Computed values

Task: estimate the r²SCAN result for ZrTi2N(041) surface in Cmmm, No. 65.
Answer: WF 2.85 eV